DFT results

| formula | case | functional | Ge-O distance (bond to the leaving group) [Å] | Ge-F distance (new bond) [Å] | angle between the new bond and the bond to the leaving group [degrees] |
|---|---|---|---|---|---|
| the intermediate in the aqueous cleavage of the Ge-O bond of Ge(OH)3-OSiH3 (a cluster model of SiGe's oxide) by HF2⁻ | 6 further explicit waters, etchant at 1 mol/L, associative path; at this point: adduct | B3LYP-D4/C-PCM | 1.906 | 1.861 | 177 |